Substitutional Ga (Ga_{Ge}) in Ge (at the measured lattice, charge -1, atom: Ge with 1 Ga at 2.42 Å and 3 Ge at 2.44 to 2.45 Å, 2.4 Å from the defect) was studied in r²SCAN, where its QTAIM atomic charge of Ge in the ground state equals -0.09 e and its Ge Bader charge variation ΔQ with respect to the perfect lattice equals -0.09 e.